Ca$_2$Bi$_2$O$_7$ (space group No. 12) was studied in DFT (LDA) (remark: doubtful), where its hole effective mass (harmonic mean over directions) equals 2.422 m₀.

Within hybrid DFT (HSE06), Al$_2$Ga$_3$N$_3$O$_3$ (space group No. 25) (remark: doubtful) is found to have a hole effective mass (harmonic mean over directions) of 2.269 m₀.